* MgO (Fm-3m), F on O's site next to N on O's site, charge +1, spin 1/2, about C2 symmetry, nucleus: Mg with 4 O at 2.02 to 2.10 Å, 1 N at 2.10 Å and 1 F at 2.25 Å, 2.1 Å from the atom with the most spin, mean of 2 alike: r2SCAN on HSE06 geometries (remark: the sign means little, as η is near 1) ²⁵Mg nuclear quadrupole coupling constant 8.70 MHz